Simulation summary

r2SCAN run on orthorhombic NiIrGe [No. 31] finished: electronic density of states near the Fermi level (within about 0.4 eV) = 0.543 states/eV per atom
PW91 run on orthorhombic Pb₂MgSe₂Te [No. 44] finished: formation energy per atom = -0.73 eV per atom